According to HSE06, TiRhCuSi2 (I-4m2) has a calculated energy gap of 0.00 eV.

At the PBEsol level, tetragonal LiSr2AgO4 (P4/mmm) shows a formation energy of -1.92 eV/atom.